Na4Au2BiAs (Amm2, #38) by r²SCAN shifted to the HSE06 gap + spin-orbit coupling → long-wavelength limit of the optical refractive index n∞ 3.99, electronic part of the relative permittivity (εel) 15.9, refractive index n (λ = 589 nm) 3.52, long-wavelength birefringence 2.036, birefringence at 589 nm 1.888, threshold energy for direct absorption of 1 per micrometer 0.61 eV
GeAs4S8 (F-43m, #216) by r²SCAN shifted to the HSE06 gap → long-wavelength limit of the optical refractive index n∞ 3.29, electronic part of the relative permittivity (εel) 10.8, refractive index n (λ = 589 nm) 4.17, threshold energy for direct absorption of 1 per micrometer 2.07 eV, calculated absorption onset relative to the band gap 0.61 eV, threshold energy for direct absorption of 10 per micrometer 2.28 eV
Hf2ON2 (P1) by r²SCAN shifted to the HSE06 gap → long-wavelength limit of the optical refractive index n∞ 2.47, electronic part of the relative permittivity (εel) 6.12, refractive index n (λ = 589 nm) 2.57, long-wavelength birefringence 0.032, birefringence at 589 nm 0.039, Abbe value 21
C11H10O4 (P-1, #2) by r²SCAN+rVV10 shifted to the HSE06 gap → long-wavelength limit of the optical refractive index n∞ 1.76, electronic part of the relative permittivity (εel) 3.10, refractive index n (λ = 589 nm) 1.82, long-wavelength birefringence 0.193, birefringence at 589 nm 0.236, Abbe value 16